PBEsol gives Mg4PtCu3 (P4/mmm) a cell volume per atom of 15.1 Å^3/atom.